* LaYIrPd in F-43m: r²SCAN imaginary part of the interband dielectric function at 3 eV 12, imaginary part of the interband dielectric function at 5 eV 8.2
* orthorhombic PdPt₅Sb₂ in No. 55: r²SCAN imaginary part of the interband dielectric function at 3 eV 17, imaginary part of the interband dielectric function at 5 eV 9.2
* HfMo2Be9 in R-3m: r²SCAN imaginary part of the interband dielectric function at 3 eV 20, imaginary part of the interband dielectric function at 5 eV 7.8
* Y6Se3S2 in R-3m: r2SCAN+rVV10 imaginary part of the interband dielectric function at 3 eV 3.1, imaginary part of the interband dielectric function at 5 eV 5.4
* orthorhombic Y₂ZrNiCu₂Al₃ in No. 38: r²SCAN imaginary part of the interband dielectric function at 3 eV 13, imaginary part of the interband dielectric function at 5 eV 8.9
* tetragonal ZrZnGe in No. 129: r²SCAN imaginary part of the interband dielectric function at 3 eV 16, imaginary part of the interband dielectric function at 5 eV 14
* cubic Mn₅GaS₈ in No. 216: r²SCAN imaginary part of the interband dielectric function at 0.5 eV 25, imaginary part of the interband dielectric function at 0.75 eV 22, imaginary part of the interband dielectric function at 1 eV 7.2, imaginary part of the interband dielectric function at 1.25 eV 1.8, imaginary part of the interband dielectric function at 1.5 eV 4.6, imaginary part of the interband dielectric function at 2 eV 2.7
* HfNiPdAl in P63mc: r²SCAN imaginary part of the interband dielectric function at 0.5 eV 24, imaginary part of the interband dielectric function at 0.75 eV 28, imaginary part of the interband dielectric function at 1 eV 28, imaginary part of the interband dielectric function at 1.25 eV 17, imaginary part of the interband dielectric function at 1.5 eV 15, imaginary part of the interband dielectric function at 2 eV 9.4